Crystal & System & Theory & Remark & Result \\
\hline
Ta(CH3)3* on Al-terminated Al3Ta(110) & - & r2SCAN+rVV10//rev-vdW-DF2 & the same calculation in rev-vdW-DF2 missed its lab check & formation energy w.r.t. Ta(s) + CH4(g) + H2(g) 2.07 eV \\
amorphous Si3N4 with 4.3×10¹⁴ cm⁻² NH2 and 4.3×10¹⁴ cm⁻² NH & reaction Mo(CO)6 → Mo(CO)5* + CO at a full inhibitor layer of 2,2,6,6-tetramethyl-3,5-heptanedione (enol) (bound by Hthd + NH2* → C11H19O2* + NH3; 1.7 per nm²), surface cell area 1.16 nm², p = 10 Pa & transition-state theory on HSE06-D3(BJ)//r2SCAN+rVV10 & not checked against measurements; from a constrained structure, not a true saddle; its edge-sharing tetrahedra may be unusually reactive; one patch of a glass that a learned potential made; the slab has a lower form; with estimated vibrations & log10(k/s⁻¹) from the adsorbed state at 250 °C -43.8 \\